Computed values

SOGGA gives Mn₃Fe₂Co₃ [Pmm2] (remark: doubtful) a theoretical band gap of 0.00 eV.

rVV10 predicts that CO14 [R-3m] (remark: doubtful) has a hole mass (harmonic mean over directions) of 7.984 m_e.

GGA-PBEsol predicts that TiCu2Al5 [I4/mmm] has a formation energy of -0.30 eV per atom.

GGA-PBEsol gives Zr₂Ti₂Si₃ [C2/m] a formation energy of -0.68 eV per atom.

GGA-PBEsol predicts that AgCuBr₆ [P312] has a density of states within about 0.2 eV of the Fermi level of 1.165 states/eV per atom.

r²SCAN gives Ba₄SnH₁₀ [I4/m] a theoretical band gap of 1.30 eV.

r2SCAN+SOC gives RuPd₃Ir₂Si₃ [Amm2] a volume of 14.1 Å³ per atom.

r²SCAN predicts that TeSeO₄ [Ima2] ((100)-plane biaxial strain: -4.5%, cell clamped out of plane) has an electron effective mass of 0.45 electron masses.

PET-OMat-S+D3(BJ) (machine-learned potential) predicts that ordered Hg₀.₈Cd₀.₂Se₀.₈Te₀.₂ [Imm2] has a bulk modulus of 46 GPa.

r²SCAN gives SiC [P-4m2] ((001)-plane biaxial strain: +1%, cell clamped out of plane) a density of states within about 0.2 eV of the Fermi level of 0.254 states/eV per atom, an energy relative to the unstrained cell of 2.242 meV/atom and a mean in-plane stress, positive in tension of 3.251 GPa.

r²SCAN predicts that Ni12AlAgCu2 [P-1] (+3% biaxial strain in the (010) plane) has a magnetic moment of 0.43 μB per atom.

LDA gives ordered WPtS₁.₅Se₂.₅ [Pm] a theoretical band gap of 0.00 eV.

r²SCAN predicts that Cu4SnO5 [I4/m] has a formation energy of -0.84 eV per atom.

r²SCAN gives ordered Ge₁.₅Si₀.₅C [Cm] (pressurized to 7.5 GPa) a volume of 14.0 Å³ per atom.

vdW-DF2 predicts that Sr₄AuAg₃ [Pmm2] has a volume of 32.6 Å³ per atom.

PET-OMat-S (machine-learned potential) gives Fe₂Ir₄Pt₃ [C2/m] (remark: not the ground state) a volume of 14.1 Å³ per atom.